| Compound | Case | Method | Remark | Result |
|---|---|---|---|---|
| polar orthorhombic HfO₂ with Si substituting for 6.25% of the cations | (111) layer, +2% biaxial strain, one quasi-random Hf₃₀Si₂O₆₄ structure, lowest polarization-inversion path found with no constraint on the path, 32 formula units | r2SCAN+rVV10 | the polar phase is strongly distorted | volume per cation site (at the transition state) 33.66 Å³; calculated band gap (at the transition state) 4.90 eV |
| wurtzite AlN doped with Sc (16.7% of all cation sites), with the dopants filling adjacent c-planes in sequence | no applied stress, Al₄₀Sc₈N₄₈ supercell, polarity inversion in 48 f.u. via the lowest-energy unconstrained route found | r2SCAN+rVV10 | - | volume per cation site (at the transition state) 22.40 Å³; c/a ratio (at the transition state) 1.620; calculated band gap (at the transition state) 3.71 eV |
| wurtzite Al₀.₆₇Sc₀.₃₃N in which Ti replaces 4.17% of the cations and C replaces 4.17% of the anions | unstressed, disorder represented by a single Al₃₀Sc₁₆Ti₂C₂N₄₆ quasirandom cell | r2SCAN+rVV10 | - | volume per cation site 23.19 Å³; c/a ratio 1.512; mean internal parameter u 0.3995 |
| Lu-doped polar orthorhombic HfO₂ (Pca2₁) with Lu on 6.25% of cation sites and charge-compensating vacancies on 1.56% of O sites | zero pressure, single Hf₃₀Lu₂O₆₃ SQS realization, uniform (no nucleation or domain walls) switching through the tetragonal phase | r2SCAN+rVV10 | the tetragonal structure is distorted | volume per cation site (at the transition state) 33.41 Å³; calculated band gap (at the transition state) 4.41 eV |
| antipolar orthorhombic (Pbca) ZrO2 with Ga on 12.5% of the cation sites and Nb on 12.5% of the cation sites | stress-free, one quasi-random Zr24Ga4Nb4O64 cell | r2SCAN+rVV10 | - | volume per cation site 32.64 Å³ |
| tetragonal (P42/nmc) Hf0.5Zr0.5O2 with Ga on 6.25% of the cation sites and compensating vacancies on 1.56% of the O sites | clamped to the polar phase's (111) plane at -2% biaxial strain, in its own lowest orientation, one quasi-random Hf15Zr15Ga2O63 cell | r2SCAN+rVV10 | the tetragonal cell is distorted, and is tetragonal only on average | volume per cation site 33.20 Å³; mean in-plane stress (positive if tensile) -1.0 GPa |
| rock salt Al0.75Sc0.25N with O on 12.5% of the anion sites and compensating vacancies on 4.17% of the cation sites | stress-free, one quasi-random Al34Sc12N42O6 cell | r2SCAN+rVV10 | - | volume per cation site 18.07 Å³ |
| wurtzite AlN with Li on 2.08% of the cation sites and Hf on 4.17% of the cation sites | stress-free, one quasi-random Al45Hf2LiN48 cell | r2SCAN+rVV10 | - | volume per cation site 21.12 Å³; c/a ratio 1.592; mean internal parameter u 0.3833 |
| boron-doped wurtzite Ga₀.₇₅Sc₀.₂₅N (12.5% of cation sites) | stress-free, single Ga₃₀Sc₁₂B₆N₄₈ special quasirandom structure, lowest-barrier path found without constraints for polarization reversal in 48 formula units | r2SCAN+rVV10 | - | volume per cation site (at the transition state) 22.88 Å³; c/a ratio (at the transition state) 1.539; calculated band gap (at the transition state) 2.09 eV |
| wz-AlN:Mg,Sn with 4.17% Mg and 4.17% Sn as percentages of all cation sites | unstressed, disorder represented by a single Al₄₄Mg₂Sn₂N₄₈ quasirandom cell | r2SCAN+rVV10 | - | volume per cation site 21.25 Å³; c/a ratio 1.601; mean internal parameter u 0.3818 |
| Ti-substituted Pbca ZrO₂ (antipolar orthorhombic), Ti/(all cations) = 6.25% | polar-phase (111) in-plane lattice, ε_∥ = +1%, this phase in its lowest-energy epitaxial orientation, single quasirandom Zr₃₀Ti₂O₆₄ supercell | r2SCAN+rVV10 | - | volume per cation site 33.81 Å³; mean in-plane stress (positive if tensile) 5.1 GPa |
| Hf₀.₅Zr₀.₅O₂:Ca (3.12 cat%) in the monoclinic P21/c phase with compensating V_O on 1.56% of sites | polar-phase (111) in-plane lattice, ε_∥ = 0%, this phase in its lowest-energy epitaxial orientation, single quasirandom Zr₁₆Hf₁₅CaO₆₃ supercell | r2SCAN+rVV10 | the monoclinic phase is strongly distorted | volume per cation site 35.29 Å³; mean in-plane stress (positive if tensile) 2.8 GPa |